Relaxed structures from a DFT study of Fe on Zn's site in ZnTe (F-43m)

They can include metastable forms and reference structures, such as a clean host or a free molecule. Learned potentials proposed many of the starting structures, and made any amorphous part.

A periodic cell (FeTe108Zn107, charge -1, net moment 3 μB), relaxed in HSE06:
216
Lattice="0 0 18.3418 0 18.3418 0 -18.3418 0 0" pbc="T T T"
Zn -12.246 0 0
Zn -6.096 0 0
Fe 0 -0.001 0.001
Zn -15.304 3.038 0.037
Zn -9.171 3.054 0
Zn -12.227 6.115 0.002
Zn -6.115 6.115 -0.002
Zn 0 6.096 0
Zn -15.288 9.171 0
Zn -9.171 9.171 0
Zn -3.054 9.171 0
Zn -6.115 12.227 0.002
Zn 0 12.246 0
Zn -9.171 15.288 0
Zn -3.038 15.304 0.036
Te -16.826 1.516 1.516
Te -10.702 1.527 1.528
Te -4.573 1.527 1.528
Te -13.75 4.592 1.529
Te -7.641 4.584 1.53
Te -1.527 4.573 1.528
Te -16.814 7.64 1.528
Te -10.697 7.645 1.53
Te -4.584 7.641 1.53
Te -13.758 10.701 1.529
Te -7.644 10.697 1.53
Te -1.527 10.702 1.528
Te -4.592 13.75 1.529
Te -16.815 13.768 1.528
Te -10.701 13.758 1.529
Te -13.769 16.814 1.528
Te -7.639 16.814 1.528
Te -1.516 16.826 1.516
Zn -15.304 0.036 3.038
Zn -18.306 3.038 3.038
Zn -6.103 3.047 3.047
Zn -3.047 6.103 3.047
Zn -15.295 12.24 3.047
Zn -12.24 15.295 3.047
Zn -0.037 15.304 3.038
Zn -3.038 18.305 3.038
Zn -9.171 0 3.054
Zn -12.232 3.058 3.058
Zn -15.285 6.11 3.058
Zn -9.169 6.112 3.056
Zn -12.23 9.173 3.056
Zn -6.112 9.17 3.056
Zn 0 9.171 3.054
Zn -9.173 12.23 3.056
Zn -3.058 12.232 3.058
Zn -6.11 15.284 3.058
Te -13.75 1.529 4.592
Te -7.641 1.529 4.585
Te -1.528 1.527 4.574
Te -16.813 4.592 4.592
Te -10.698 4.586 4.587
Te -4.583 4.583 4.584
Te -13.755 7.644 4.587
Te -7.642 7.642 4.586
Te -1.529 7.641 4.585
Te -16.813 10.701 4.584
Te -10.7 10.7 4.586
Te -4.587 10.697 4.587
Te -1.529 13.75 4.592
Te -13.759 13.759 4.583
Te -7.644 13.755 4.587
Te -16.815 16.814 4.574
Te -10.701 16.813 4.584
Te -4.592 16.813 4.592
Zn -12.227 0.002 6.115
Zn -6.115 -0.002 6.115
Zn 0 0 6.096
Zn -3.047 3.047 6.103
Zn -15.285 3.058 6.11
Zn -9.17 3.056 6.112
Zn -18.34 6.115 6.115
Zn -12.229 6.113 6.113
Zn -6.11 6.11 6.11
Zn -15.287 9.173 6.112
Zn -9.171 9.171 6.113
Zn -3.056 9.169 6.112
Zn -12.232 12.232 6.11
Zn -6.114 12.229 6.113
Zn -0.002 12.227 6.115
Zn -15.295 15.295 6.103
Zn -9.173 15.287 6.112
Zn -3.058 15.284 6.11
Te -16.814 1.527 7.64
Te -10.697 1.53 7.645
Te -4.584 1.529 7.642
Te -13.755 4.586 7.644
Te -7.642 4.586 7.642
Te -1.529 4.584 7.642
Te -16.812 7.644 7.645
Te -10.699 7.643 7.643
Te -4.586 7.641 7.642
Te -13.756 10.7 7.642
Te -7.643 10.699 7.643
Te -1.53 10.697 7.645
Te -16.813 13.758 7.642
Te -10.7 13.756 7.642
Te -4.587 13.755 7.645
Te -13.758 16.813 7.642
Te -7.645 16.812 7.645
Te -1.527 16.814 7.64
Zn -15.288 0 9.171
Zn -9.171 0 9.171
Zn -3.054 0 9.171
Zn -12.23 3.056 9.173
Zn -6.112 3.056 9.17
Zn 0 3.054 9.171
Zn -15.286 6.112 9.173
Zn -9.171 6.113 9.171
Zn -3.056 6.112 9.17
Zn -12.229 9.171 9.171
Zn -6.113 9.171 9.171
Zn 0 9.171 9.171
Zn -15.287 12.23 9.169
Zn -9.171 12.229 9.171
Zn -3.056 12.23 9.173
Zn -12.23 15.287 9.169
Zn -6.112 15.286 9.173
Zn 0 15.288 9.171
Te -13.757 1.529 10.701
Te -7.644 1.529 10.698
Te -1.527 1.527 10.703
Te -16.813 4.584 10.701
Te -10.7 4.586 10.7
Te -4.586 4.586 10.698
Te -13.756 7.642 10.7
Te -7.643 7.642 10.7
Te -1.529 7.644 10.698
Te -16.812 10.697 10.698
Te -10.699 10.699 10.699
Te -4.586 10.7 10.7
Te -13.755 13.755 10.698
Te -7.642 13.756 10.7
Te -1.529 13.757 10.701
Te -16.814 16.814 10.703
Te -10.697 16.812 10.698
Te -4.584 16.813 10.701
Zn -12.227 -0.002 12.227
Zn -6.115 0.002 12.228
Zn 0 0 12.246
Zn -15.295 3.047 12.239
Zn -9.172 3.056 12.23
Zn -3.057 3.057 12.232
Zn -12.232 6.11 12.232
Zn -6.113 6.113 12.229
Zn -0.002 6.115 12.228
Zn -15.286 9.169 12.23
Zn -9.171 9.171 12.229
Zn -3.056 9.172 12.23
Zn -18.34 12.227 12.227
Zn -12.229 12.229 12.229
Zn -6.11 12.232 12.232
Zn -15.284 15.284 12.232
Zn -9.169 15.286 12.23
Zn -3.047 15.295 12.239
Te -16.813 13.75 13.75
Te -16.814 1.528 13.769
Te -10.7 1.529 13.758
Te -4.592 1.528 13.751
Te -13.758 4.583 13.759
Te -7.644 4.586 13.756
Te -1.528 4.591 13.751
Te -16.813 7.641 13.758
Te -10.7 7.642 13.756
Te -4.586 7.644 13.756
Te -13.755 10.697 13.756
Te -7.642 10.7 13.756
Te -1.529 10.7 13.758
Te -10.698 13.755 13.756
Te -4.583 13.758 13.759
Te -13.75 16.813 13.75
Te -7.641 16.813 13.758
Te -1.528 16.814 13.769
Zn -9.171 0 15.288
Zn -3.038 0.036 15.304
Zn -12.239 3.047 15.295
Zn -0.036 3.038 15.304
Zn -6.11 3.057 15.285
Zn -15.295 6.103 15.295
Zn -9.172 6.112 15.286
Zn -3.057 6.11 15.285
Zn -12.23 9.169 15.286
Zn -6.112 9.172 15.286
Zn 0 9.171 15.288
Zn -15.285 12.232 15.284
Zn -9.17 12.23 15.286
Zn -3.047 12.239 15.295
Zn -18.306 15.304 15.304
Zn -12.232 15.284 15.284
Zn -6.103 15.295 15.295
Zn -15.304 18.306 15.304
Te -13.768 1.528 16.814
Te -7.639 1.527 16.815
Te -1.516 1.516 16.826
Te -16.814 4.573 16.815
Te -10.7 4.584 16.813
Te -4.592 4.592 16.814
Te -13.757 7.641 16.813
Te -7.644 7.644 16.813
Te -1.527 7.639 16.815
Te -16.814 10.702 16.815
Te -10.697 10.697 16.813
Te -4.584 10.7 16.813
Te -13.75 13.75 16.813
Te -7.641 13.757 16.813
Te -1.528 13.768 16.814
Te -16.826 16.826 16.826
Te -10.702 16.814 16.815
Te -4.573 16.814 16.815
Zn -3.038 3.038 18.306
Zn -12.227 12.227 18.34
Zn -15.304 15.304 18.305

A periodic cell (FeTe108Zn107, net moment 4 μB), relaxed in HSE06:
216
Lattice="0 0 18.3418 0 18.3418 0 -18.3418 0 0" pbc="T T T"
Zn -12.229 0 0
Zn -6.114 0 0
Fe 0.001 -0.001 0.001
Zn -15.278 3.068 0.001
Zn -9.171 3.057 0
Zn -3.064 3.067 -0.001
Zn -12.224 6.118 -0.001
Zn -6.118 6.118 0.001
Zn 0 6.115 0
Zn -15.284 9.171 0
Zn -9.171 9.171 0
Zn -3.058 9.171 0
Zn -12.224 12.224 0.001
Zn -6.118 12.224 -0.001
Zn 0 12.227 0
Zn -15.278 15.274 -0.001
Zn -9.171 15.285 0
Zn -3.064 15.275 0.001
Te -16.807 1.55 1.535
Te -10.699 1.528 1.528
Te -4.584 1.529 1.527
Te -13.751 4.592 1.53
Te -7.642 4.585 1.529
Te -1.53 4.589 1.53
Te -16.813 7.643 1.529
Te -10.697 7.643 1.53
Te -4.587 7.644 1.529
Te -13.755 10.698 1.529
Te -7.644 10.698 1.53
Te -1.529 10.698 1.529
Te -4.591 13.749 1.53
Te -16.812 13.753 1.53
Te -10.699 13.757 1.529
Te -13.758 16.813 1.527
Te -7.642 16.813 1.528
Te -1.535 16.792 1.535
Zn -15.284 0.001 3.058
Zn -9.171 0 3.057
Zn -3.058 0 3.058
Zn -12.228 3.058 3.056
Zn -6.113 3.056 3.057
Zn 0.001 3.068 3.064
Zn -15.284 6.117 3.058
Zn -9.171 6.113 3.058
Zn -3.058 6.116 3.058
Zn -12.227 9.171 3.058
Zn -6.115 9.171 3.058
Zn 0 9.171 3.058
Zn -15.284 12.226 3.058
Zn -9.172 12.229 3.058
Zn -3.058 12.225 3.058
Zn -12.229 15.286 3.057
Zn -6.115 15.284 3.056
Zn -0.001 15.274 3.064
Te -13.756 1.529 4.586
Te -7.642 1.528 4.585
Te -1.527 1.528 4.584
Te -16.812 4.592 4.591
Te -10.699 4.585 4.586
Te -4.585 4.585 4.586
Te -13.755 7.643 4.587
Te -7.643 7.642 4.586
Te -1.529 7.644 4.587
Te -16.813 10.698 4.587
Te -10.699 10.7 4.586
Te -4.587 10.699 4.587
Te -1.53 13.749 4.591
Te -13.756 13.757 4.586
Te -7.643 13.757 4.586
Te -16.814 16.813 4.584
Te -10.7 16.814 4.585
Te -4.585 16.812 4.586
Zn -12.228 0.001 6.114
Zn -6.114 0 6.114
Zn 0 0 6.113
Zn -15.285 3.058 6.114
Zn -9.171 3.057 6.114
Zn -3.057 3.056 6.113
Zn -12.227 6.114 6.114
Zn -6.114 6.113 6.114
Zn -0.001 6.118 6.117
Zn -15.284 9.171 6.115
Zn -9.171 9.171 6.114
Zn -3.058 9.171 6.115
Zn -12.228 12.229 6.114
Zn -6.115 12.229 6.114
Zn 0.001 12.224 6.118
Zn -15.285 15.286 6.113
Zn -9.172 15.286 6.114
Zn -3.057 15.284 6.114
Te -16.813 1.528 7.642
Te -10.699 1.528 7.643
Te -4.585 1.528 7.642
Te -13.756 4.585 7.643
Te -7.642 4.585 7.643
Te -1.529 4.585 7.642
Te -16.812 7.643 7.645
Te -10.699 7.642 7.643
Te -4.586 7.642 7.643
Te -13.756 10.7 7.643
Te -7.643 10.699 7.643
Te -1.529 10.698 7.645
Te -16.813 13.757 7.642
Te -10.699 13.757 7.643
Te -4.586 13.757 7.643
Te -13.756 16.814 7.642
Te -7.642 16.813 7.643
Te -1.528 16.813 7.642
Zn -15.285 0 9.171
Zn -9.171 0 9.171
Zn -3.057 0 9.171
Zn -12.228 3.057 9.171
Zn -6.114 3.057 9.17
Zn 0 3.057 9.171
Zn -15.284 6.113 9.171
Zn -9.171 6.114 9.171
Zn -3.058 6.113 9.17
Zn -12.228 9.171 9.171
Zn -6.114 9.171 9.171
Zn 0 9.171 9.171
Zn -15.284 12.229 9.17
Zn -9.171 12.228 9.171
Zn -3.058 12.229 9.171
Zn -12.228 15.286 9.17
Zn -6.114 15.286 9.171
Zn 0 15.285 9.171
Te -13.756 1.528 10.7
Te -7.642 1.528 10.699
Te -1.528 1.528 10.7
Te -16.813 4.585 10.7
Te -10.699 4.585 10.699
Te -4.586 4.585 10.699
Te -13.755 7.642 10.699
Te -7.643 7.642 10.699
Te -1.529 7.643 10.698
Te -16.812 10.698 10.698
Te -10.699 10.699 10.699
Te -4.586 10.7 10.699
Te -13.756 13.757 10.699
Te -7.642 13.757 10.699
Te -1.529 13.757 10.7
Te -16.813 16.813 10.7
Te -10.699 16.813 10.699
Te -4.585 16.814 10.7
Zn -12.228 0 12.228
Zn -6.114 0.001 12.228
Zn 0 0 12.228
Zn -15.285 3.056 12.229
Zn -9.171 3.057 12.228
Zn -3.057 3.058 12.227
Zn -12.228 6.113 12.228
Zn -6.115 6.114 12.227
Zn 0.001 6.118 12.224
Zn -15.284 9.171 12.226
Zn -9.171 9.171 12.227
Zn -3.058 9.171 12.226
Zn -12.227 12.228 12.227
Zn -6.114 12.229 12.228
Zn -0.001 12.224 12.224
Zn -15.285 15.284 12.227
Zn -9.171 15.286 12.228
Zn -3.057 15.286 12.229
Te -16.814 1.529 13.758
Te -10.7 1.528 13.757
Te -4.585 1.529 13.757
Te -13.756 4.585 13.756
Te -7.643 4.585 13.756
Te -1.53 4.592 13.751
Te -16.813 7.644 13.755
Te -10.699 7.642 13.756
Te -4.587 7.643 13.755
Te -13.755 10.699 13.755
Te -7.643 10.7 13.756
Te -1.529 10.698 13.755
Te -16.812 13.749 13.751
Te -10.699 13.757 13.756
Te -4.585 13.757 13.756
Te -13.756 16.812 13.756
Te -7.642 16.814 13.757
Te -1.527 16.813 13.758
Zn -15.284 0 15.284
Zn -9.171 0 15.285
Zn -3.058 0.001 15.284
Zn -12.229 3.056 15.285
Zn -6.114 3.058 15.285
Zn -0.001 3.067 15.278
Zn -15.284 6.116 15.283
Zn -9.171 6.113 15.284
Zn -3.058 6.117 15.284
Zn -12.227 9.171 15.284
Zn -6.115 9.171 15.284
Zn 0 9.171 15.284
Zn -15.284 12.225 15.284
Zn -9.171 12.229 15.284
Zn -3.058 12.226 15.283
Zn -12.228 15.284 15.285
Zn -6.113 15.286 15.285
Zn 0.001 15.275 15.278
Te -13.758 1.528 16.815
Te -7.642 1.528 16.814
Te -1.534 1.548 16.808
Te -16.812 4.589 16.812
Te -10.699 4.585 16.813
Te -4.591 4.592 16.812
Te -13.755 7.644 16.813
Te -7.644 7.643 16.812
Te -1.529 7.643 16.813
Te -16.813 10.698 16.813
Te -10.697 10.698 16.812
Te -4.587 10.698 16.813
Te -13.751 13.749 16.812
Te -7.642 13.757 16.813
Te -1.53 13.753 16.812
Te -16.806 16.792 16.807
Te -10.7 16.813 16.814
Te -4.584 16.813 16.815

A periodic cell (FeTe108Zn107, charge -1, net moment 3 μB), relaxed in HSE06:
216
Lattice="0 0 18.3418 0 18.3418 0 -18.3418 0 0" pbc="T T T"
Zn -12.245 0 0
Zn -6.096 0 0
Fe 0.001 0 0.001
Zn -15.304 3.038 0.036
Zn -9.171 3.054 0
Zn -12.227 6.115 0.002
Zn 0 6.097 0
Zn -15.288 9.171 0
Zn -9.171 9.171 0
Zn -3.054 9.171 0
Zn -6.115 12.228 0.002
Zn 0 12.246 0
Zn -9.171 15.288 0
Zn -3.038 15.304 0.036
Te -16.826 1.516 1.516
Te -10.702 1.528 1.528
Te -4.574 1.528 1.528
Te -13.75 4.592 1.529
Te -7.641 4.584 1.529
Te -1.527 4.574 1.528
Te -16.814 7.64 1.528
Te -10.697 7.645 1.53
Te -4.584 7.641 1.529
Te -13.758 10.701 1.529
Te -7.644 10.697 1.53
Te -1.527 10.702 1.528
Te -4.592 13.75 1.529
Te -16.814 13.768 1.528
Te -10.701 13.758 1.529
Te -13.768 16.814 1.528
Te -7.639 16.814 1.528
Te -1.516 16.826 1.516
Zn -15.304 0.037 3.038
Zn -18.306 3.038 3.038
Zn -6.103 3.047 3.047
Zn -3.047 6.103 3.047
Zn -15.295 12.239 3.047
Zn -12.239 15.295 3.047
Zn -0.036 15.304 3.038
Zn -3.038 18.306 3.038
Zn -9.171 0 3.054
Zn -12.232 3.058 3.058
Zn -15.284 6.111 3.058
Zn -9.169 6.112 3.056
Zn -12.23 9.173 3.055
Zn -6.112 9.17 3.056
Zn 0 9.171 3.054
Zn -9.173 12.23 3.055
Zn -3.058 12.232 3.057
Zn -6.11 15.285 3.058
Te -13.75 1.529 4.592
Te -7.641 1.529 4.585
Te -1.528 1.528 4.574
Te -16.813 4.592 4.592
Te -10.697 4.587 4.587
Te -4.583 4.584 4.584
Te -13.755 7.644 4.587
Te -7.642 7.642 4.586
Te -1.529 7.641 4.585
Te -16.813 10.701 4.584
Te -10.7 10.7 4.586
Te -4.587 10.698 4.587
Te -1.529 13.75 4.592
Te -13.759 13.759 4.583
Te -7.644 13.755 4.587
Te -16.814 16.815 4.574
Te -10.701 16.813 4.584
Te -4.592 16.813 4.592
Zn -12.228 0.003 6.114
Zn 0 0 6.096
Zn -3.047 3.047 6.103
Zn -15.284 3.058 6.11
Zn -9.169 3.056 6.112
Zn -18.34 6.115 6.114
Zn -12.229 6.114 6.113
Zn -6.11 6.11 6.11
Zn -15.287 9.173 6.112
Zn -9.171 9.171 6.112
Zn -3.056 9.17 6.112
Zn -12.232 12.232 6.11
Zn -6.114 12.229 6.113
Zn -0.003 12.228 6.114
Zn -15.295 15.295 6.103
Zn -9.173 15.287 6.112
Zn -3.058 15.284 6.11
Zn -6.115 18.34 6.114
Te -16.814 1.528 7.64
Te -10.697 1.53 7.645
Te -4.584 1.529 7.642
Te -13.755 4.587 7.644
Te -7.642 4.586 7.642
Te -1.529 4.584 7.642
Te -16.812 7.645 7.645
Te -10.699 7.643 7.643
Te -4.586 7.642 7.642
Te -13.756 10.7 7.642
Te -7.643 10.699 7.643
Te -1.53 10.697 7.645
Te -16.813 13.758 7.641
Te -10.7 13.756 7.642
Te -4.587 13.755 7.644
Te -13.758 16.813 7.641
Te -7.645 16.812 7.645
Te -1.527 16.814 7.64
Zn -15.288 0 9.171
Zn -9.171 0 9.171
Zn -3.054 0 9.171
Zn -12.23 3.056 9.172
Zn -6.112 3.056 9.169
Zn 0 3.054 9.171
Zn -15.286 6.112 9.172
Zn -9.171 6.113 9.171
Zn -3.056 6.112 9.17
Zn -12.23 9.171 9.171
Zn -6.113 9.171 9.171
Zn 0 9.171 9.171
Zn -15.287 12.23 9.169
Zn -9.171 12.23 9.171
Zn -3.056 12.23 9.172
Zn -12.23 15.287 9.169
Zn -6.112 15.287 9.172
Zn 0 15.288 9.171
Te -13.757 1.529 10.701
Te -7.644 1.53 10.698
Te -1.527 1.527 10.703
Te -16.813 4.584 10.701
Te -10.7 4.586 10.7
Te -4.586 4.586 10.698
Te -13.756 7.642 10.7
Te -7.642 7.643 10.699
Te -1.529 7.644 10.698
Te -16.812 10.697 10.697
Te -10.699 10.699 10.699
Te -4.586 10.7 10.7
Te -13.755 13.755 10.698
Te -7.642 13.756 10.7
Te -1.529 13.757 10.701
Te -16.814 16.814 10.702
Te -10.697 16.812 10.697
Te -4.584 16.813 10.701
Zn -6.114 0.002 12.227
Zn 0 0 12.245
Zn -15.295 3.047 12.239
Zn -9.172 3.056 12.23
Zn -3.057 3.058 12.232
Zn -12.232 6.11 12.232
Zn -6.113 6.113 12.229
Zn -0.002 6.115 12.227
Zn -15.286 9.17 12.23
Zn -9.171 9.171 12.229
Zn -3.056 9.173 12.23
Zn -18.34 12.228 12.227
Zn -12.229 12.229 12.228
Zn -6.11 12.232 12.232
Zn -15.284 15.284 12.231
Zn -9.169 15.287 12.23
Zn -3.047 15.295 12.239
Zn -12.227 18.34 12.227
Te -16.813 13.75 13.75
Te -13.75 16.813 13.75
Te -16.814 1.528 13.768
Te -10.7 1.529 13.758
Te -4.591 1.528 13.75
Te -13.758 4.584 13.759
Te -7.644 4.586 13.756
Te -1.528 4.592 13.75
Te -16.813 7.641 13.758
Te -10.7 7.642 13.756
Te -4.586 7.644 13.756
Te -13.755 10.698 13.755
Te -7.642 10.7 13.756
Te -1.529 10.7 13.758
Te -10.697 13.755 13.755
Te -4.583 13.758 13.759
Te -7.641 16.813 13.758
Te -1.527 16.814 13.768
Zn -9.171 0 15.288
Zn -3.038 0.036 15.304
Zn -12.239 3.047 15.295
Zn -0.036 3.038 15.304
Zn -6.11 3.058 15.284
Zn -15.295 6.103 15.295
Zn -9.172 6.112 15.286
Zn -3.057 6.11 15.284
Zn -12.23 9.17 15.286
Zn -6.112 9.173 15.286
Zn 0 9.171 15.288
Zn -15.284 12.232 15.284
Zn -9.169 12.23 15.286
Zn -3.047 12.239 15.295
Zn -18.306 15.304 15.304
Zn -12.232 15.284 15.284
Zn -6.103 15.295 15.295
Zn -15.304 18.306 15.304
Te -13.768 1.528 16.814
Te -7.639 1.527 16.815
Te -1.516 1.516 16.826
Te -16.814 4.574 16.814
Te -10.7 4.584 16.813
Te -4.592 4.592 16.814
Te -13.757 7.641 16.813
Te -7.644 7.644 16.813
Te -1.527 7.639 16.815
Te -16.814 10.703 16.815
Te -10.697 10.697 16.812
Te -4.584 10.7 16.813
Te -13.75 13.75 16.813
Te -7.641 13.757 16.813
Te -1.528 13.768 16.814
Te -16.826 16.826 16.826
Te -10.702 16.814 16.814
Te -4.574 16.814 16.814
Zn -3.038 3.038 18.306
Zn -6.115 6.115 18.34
Zn -12.228 12.228 18.339
Zn -15.304 15.304 18.306
